Calculated properties

Ag3As (#185) ((0001) biaxial strain, ε = +4.5%) was studied in PET-OMAD-S (machine-learned potential), where its V/N equals 18.6 Å3/atom.

SnSiGe2 (R3m) (+1% biaxial strain in the (0001) plane) was studied in DFT (PBE), where its ε_⊥ (normal to the (0001) plane) equals -0.393 %.

NbO6Zr2 (#71) ((001) biaxial strain, ε = -0.8%) was studied in PET-MAD-S 1.6 (machine-learned potential), where its V/N equals 10.6 Å3/atom.

MgO2Zn (#156) (ordered, space group P3m1, 50% unlike pairs) was studied in rigid-ion Morse (force field), where its ΔE relative to the P3m1 ordered structure (17% unlike pairs) equals -0.323 meV/atom.